Calculated properties

near-interface O vacancy with both H and F added, for a-HfO2 on a-SiO2, 0.3 Å into the a-HfO2 from interface 1 by DFT (r2SCAN) (remark: one site in one model; one charge is only metastable; the glass itself may hold the carrier; the same calculation in HSE06 missed its lab check) → 0/-1 trap level above the valence band edge of amorphous HfO2 4.56 eV